{"compound": "GaN(0001) surface precovered with 3/4 ML OH and 1/4 ML H₂O atop Ga, with 5.7 HF per nm² then adsorbed", "system": "removal of one surface atom as GaF3(g), 1.05 nm² surface cell", "method": "r2SCAN+rVV10", "remark": "not checked against measurements; a rebuilt layer, which a real surface needn't reach; an upper bound; the polar slab has an unscreened field; the starting surface has a lower form", "ΔE_rem (minimum over sites found, any ligands supplied by the surface) [eV]": 4.02}
{"compound": "initially unpassivated, dimerized silicon (100) in the buckled p(2×2) structure, after adsorbing 13.5 hydrogen atoms per nm²", "system": "removal of one surface atom as SiH4(g), 1.18 nm² surface cell", "method": "rev-vdW-DF2//r2SCAN+rVV10", "remark": "not checked against measurements; a rebuilt layer, which a real surface needn't reach; an upper bound", "ΔE_rem (minimum over sites found, any ligands supplied by the surface) [eV]": 0.19}
{"compound": "initially bare Ru(0001), after adsorbing 4.0 Br per nm²", "system": "removal of one surface atom as RuBr3(g), 0.76 nm² cell", "method": "RPBE//r2SCAN+rVV10", "remark": "not checked against measurements; an upper bound", "ΔE_rem (minimum over sites found, any ligands supplied by the surface) [eV]": 7.39}
{"compound": "H-adsorbed Cu(100) (θ = 7.9 H/nm², initially adsorbate-free surface)", "system": "removal of one surface atom as CuH(g), 1.01 nm² surface cell", "method": "RPBE//r2SCAN+rVV10", "remark": "not checked against measurements; a rebuilt layer, which a real surface needn't reach; an upper bound", "ΔE_rem (minimum over sites found, any ligands supplied by the surface) [eV]": 2.63}